Calculated properties

Q: What does r²SCAN give for intermetallic Li$_3$LaBi$_2$ in P-3m1?
A: The volumetric mass density is 6.50 g/cm3, the energy relative to competing phases is -28 meV atom⁻¹ and the cohesion energy is 3.09 eV/atom.

Q: What does HSE06 give for Cs$_2$Tl$_3$I$_5$Br$_2$ in Pmmm?
A: The theoretical band gap is 1.83 eV.

Q: What does r²SCAN+rVV10 give for Ca(HSO$_4$)$_2$·H$_2$O in C2?
A: The volumetric mass density is 2.45 g/cm3 and the cohesion energy is 4.37 eV/atom.

Q: What does r²SCAN+U fit to orders give for CoMnO$_3$ (cobalt manganese oxide) in R-3?
A: The magnon bandwidth from energy mapping is 57 meV and the θ$_{CW}$ (fit to energies of magnetic configurations) is -159 K.

Task: estimate the r²SCAN+U result for Sr$_4$Cr$_3$O$_{10}$ (strontium chromium oxide) in I4/mmm.
Answer: theoretical band gap 0.29 eV

Task: estimate the r²SCAN result for Ba$_2$ZnBr$_4$F$_2$ in Pm.
Answer: enthalpy of formation -2.58 eV/atom

Task: estimate the r²SCAN result for B2 TiOs in Pm-3m.
Answer: incompressibility 264 GPa

Task: estimate the PBE result for NiAlB (nickel aluminum boride) in Cmcm.
Answer: enthalpy of formation -0.11 eV/atom